{"formula": "clean TiN(100)", "case": "reaction [C5H4N]* + Ru(PhEt)(Et-chd) → [C5H4N]Ru(PhEt)* + Et-chd (Ru(PhEt)(Et-chd) = (1-ethyl-1,4-cyclohexadiene)(ethylbenzene)ruthenium) at a full inhibitor layer of pyridine (bound by pyridine → C5H4N* + ½ H2; 4.5 per nm²), less one molecule per cell,, 1.78 nm² cell, gas at 10 Pa", "xc": "transition-state theory on rev-vdW-DF2//r2SCAN+rVV10", "remark": "not checked against measurements; from a constrained structure, not a true saddle; its electronic state is in doubt; the final products' energy is unknown; with estimated vibrations", "log10 of the net rate per site in s⁻¹ at 150 °C, ignoring competing reactions": -59.1, "log10 of the net rate per site in s⁻¹ at 250 °C, ignoring competing reactions": -48.0, "log10 of the net rate per site in s⁻¹ at 350 °C, ignoring competing reactions": -40.5}
{"formula": "MoOCl(OH) + O⁺ dissociation channel of isolated MoO2Cl(OH)⁺", "xc": "ωB97M-V//ωB97X-D3(BJ)", "remark": "not checked against measurements", "dissociation energy D_0 [eV]": 8.51}
{"formula": "F-terminated m-HfO2(-111) (18.3 F nm⁻²)", "case": "ligand transfer F* + Sn(acac)2 → acac* + SnF(acac), which hands acac to a top Hf atom (originally bonded to 5 F and 3 O), 1.31 nm² cell", "xc": "HSE06-D3(BJ)//r2SCAN+rVV10", "remark": "r2SCAN+rVV10 missed its lab check on barriers; a lower path may exist; the starting site has a lower form; the surface is metastable, as it has a lower form", "overall activation energy with desorption included, taken as the largest climb from any state to a later one [eV]": 1.47}
{"formula": "gaseous BS", "case": "name: boron monosulfide", "xc": "CCSD(T)//ωB97X-D3(BJ)", "EA_ad [eV]": 2.32}
{"formula": "Ga dangling bond (back-bonds to two As and one O) near Al2O3 on In0.5Ga0.5As(001) with a cation-terminated surface", "case": "0.5 Å into the In0.5Ga0.5As from interface 2, the lower cation-terminated (001) face of In0.5Ga0.5As against Al2O3, total charge +1, reaction: Ga-H + H on an anion → bare Ga + H2", "xc": "DFT (r2SCAN)", "remark": "one path at one site in one model; only H's modes are counted, with one too many at the saddle; not checked against measurements", "zero-point energy contribution to the forward reaction barrier for hydrogen (¹H) [eV]": -0.097, "zero-point correction to the forward migration or reaction barrier for ²H [eV]": -0.068, "zero-point shift of the backward barrier, protium [eV]": 0.029, "zero-point shift of the backward barrier, ²H [eV]": 0.020, "ZPE correction to the reaction energy (H) [eV]": -0.126, "ΔZPE of reaction for D [eV]": -0.089}
{"formula": "monoclinic (P21/c) ZrO2 with Sr on 6.25% of the cation sites and compensating vacancies on 3.12% of the O sites, with the dopants filling adjacent cation planes in turn, normal to the polar phase's c axis", "case": "stress-free, Zr30Sr2O62 cell", "xc": "r2SCAN+rVV10", "monoclinic angle β [degrees]": 99.9, "volume per cation [Å3]": 35.45}
{"formula": "NaAuSn", "sg": "Pnma", "case": "r2SCAN structure, axes b < a < c", "xc": "r2SCAN with spin–orbit coupling", "a-axis ρ₀λ figure of merit in the constant-mean-free-path approximation [×10⁻¹⁶ Ω m²]": 40.2, "ρλ along the b axis at constant λ [×10⁻¹⁶ Ω m²]": 19.5, "ρ₀λ product along c (constant mean free path approximation) [×10⁻¹⁶ Ω m²]": 24.7, "resistivity-mean free path product ρλ in the constant-λ approximation (from the orientationally averaged conductivity) [×10⁻¹⁶ Ω m²]": 25.7}
{"formula": "gaseous GeH3Me⁺", "case": "doublet, in loosely held pieces, cation of: methylgermane", "xc": "ωB97X-D3(BJ)", "minimum interatomic separation between Ge and H [Å]": 1.543, "internuclear separation R(Ge–C) [Å]": 1.933}